First-principles data

Within RPBE//r2SCAN+rVV10, the reaction BuNH2 → C4H10N* + H* (by C-H scission; BuNH2 = butylamine) on Mo(110) (clean surface) (1.12 nm² cell) (remark: r2SCAN+rVV10 missed its lab check on barriers) is found to have an activation energy from the adsorbed state of 0.90 eV and an apparent barrier (transition state vs. separated reactants) of 0.53 eV.

F-43m 3C-SiC with 0.926% In occupancy of the Si site (4.5×10²⁰ cm⁻³) (periodic array of neutral dopants, at the undoped r2SCAN lattice) was studied in r2SCAN (remark: not checked against measurements), where its average relative change in lattice parameter for an unconstrained cell equals 0.155 %, its doping-induced linear strain coefficient β (ε = βN) equals 3.47 Å3 and its calculated strain-induced band-gap shift (dopant lattice strain only) equals 0.003 eV.